Simulation summary

crystal	system	method	remark	result
Si vacancy with added 4 H near the interface of HfO2/SiO2 on Si(001)	3.0 Å into the Si from interface 1, the upper (001) face of Si against SiO2	HSE06	one site in one model; a nearby site is lower; a lower state of another sort isn't counted; not checked against measurements	binding energy (positive if bound) relative to 4 free H atoms (charge 0 before and after) 12.38 eV; binding energy (positive if bound) relative to 4 free H atoms (Fermi level at the VBM of Si) 12.28 eV; binding energy (positive if bound) relative to 4 free H atoms (Fermi level at mid-gap of Si) 12.38 eV
a Si vacancy with added 4 H near the interface of Si3N4 on Si(001)	3.8 Å into the Si from interface 1	HSE06	one site in one model; includes a wider rearrangement of the stack; not checked against measurements	binding energy (positive if bound) relative to 4 free H atoms (charge +2 before and after) 11.19 eV; binding energy (positive if bound) relative to 4 free H atoms (Fermi level at the VBM of Si) 11.65 eV